Calculated properties

formula; case; theory; remark; result
Y-doped wurtzite GaN with Y on 16.7% of cation sites; (0001) film, εxx = εyy = -1%, single SQS cell (Ga40Y8N48), single ferroelectric domain; DFT-PBEsol; the same calculation in r2SCAN+rVV10 missed its lab check; d33,f (clamped film, out-of-plane) 3.90 pm/V
an isolated pair of neutral Be and Sn atoms; lowest electronic state found, relative to the separate atoms; scalar-relativistic ωB97M-V; not checked against measurements; "potential energy of interaction with the atoms 0.4 Å apart 812.6 eV; potential energy of interaction with the atoms 0.45 Å apart 601.5 eV; potential energy of interaction with the atoms 0.5 Å apart 458.7 eV; potential energy of interaction with the atoms 0.6 Å apart 275.1 eV; potential energy of interaction with the atoms 0.7 Å apart 165.5 eV; potential energy of interaction with the atoms 0.8 Å apart 102.2 eV"
methylated a-SiO2 (SiOCH model) with 2.8 Si-CH3 and 1.4 OH per nm²; "bis(2,4-dimethylpentadienyl)ruthenium adsorbed on a full inhibitor layer of bis(dimethylamino)dimethylsilane (bound by SiMe2(NMe2)2 + H* → SiC4H12N* + C2H7N; 0.7 per nm²), supercell area of 1.45 nm²"; transition-state theory on ωB97M-V//r2SCAN+rVV10; "not checked against measurements; one patch of a glass that a learned potential made; the slab may have a lower form; with estimated vibrations"; "Arrhenius E_des for intact molecular desorption at 250 °C 0.72 eV; decadic logarithm of the molecular desorption rate constant in s⁻¹ at 150 °C 10.3; decadic logarithm of the molecular desorption rate constant in s⁻¹ at 250 °C 12.0; decadic logarithm of the molecular desorption rate constant in s⁻¹ at 350 °C 13.1"
first transition state in the aqueous cleavage of the Si-Si bond of Si(SiH3)(OH)2-SiH3 (a cluster model of silicon) by water (helped by F⁻); "3 further explicit waters, etchant at 1 mol/L, associative path; at this point: Si-O forms and H transfer"; ωB97M-V/SMD//B3LYP-D4; -; "Si-Si WBO (bond to leaving group) 0.92; partial charge on the central Si from IAO population analysis 1.08 e; charge of the departing Si atom in the intrinsic atomic orbital basis 0.31 e; Wiberg index of the developing Si···O bond 0.30"